hafnium oxide (Pca21), complex of titanium on the hafnium site and aluminum on the hafnium site (Ti_{Hf}–Al_{Hf}), charge 0, spin 1/2, about C1 symmetry, nucleus: Hf with 7 O at 2.06 to 2.32 Å, 3.54 Å from the atom with the most spin
functional: HSE
remark: a lower, rearranged state exists; the electron may be partly the host's own; the isotropic part lacks core polarization
principal component of A(¹⁷⁷Hf) with the smallest absolute value: -3.86 MHz
¹⁷⁷Hf principal hyperfine coupling constant (middle by magnitude): -4.66 MHz
principal component of A(¹⁷⁷Hf) with the largest absolute value: -4.75 MHz

HZO (Pc), complex of yttrium on the zirconium site and yttrium on the hafnium site (Y_{Zr}–Y_{Hf}), polar orthorhombic phase, Hf and Zr in alternate (001) planes, charge -1, spin 1/2, about C1 symmetry, nucleus: Hf with 7 O at 2.05 to 2.21 Å, 2.16 Å from the atom with the most spin
functional: HSE
remark: this charge is never the stable one; the isotropic part lacks core polarization
principal component of A(¹⁷⁷Hf) with the smallest absolute value: -19.4 MHz
¹⁷⁷Hf principal hyperfine coupling constant (middle by magnitude): -20.8 MHz
principal component of A(¹⁷⁷Hf) with the largest absolute value: -22.0 MHz

HfSiO4 (I41/amd), B on Si's site next to Si on Hf's site, charge -2, spin 1/2, about Cs symmetry, nucleus: Hf with 8 O at 2.10 to 2.32 Å, 3.34 Å from the atom with the most spin, mean of 2 alike
functional: HSE
remark: the isotropic part lacks core polarization
principal component of A(¹⁷⁷Hf) with the smallest absolute value: -2.06 MHz
¹⁷⁷Hf principal hyperfine coupling constant (middle by magnitude): -2.11 MHz
principal component of A(¹⁷⁷Hf) with the largest absolute value: -2.32 MHz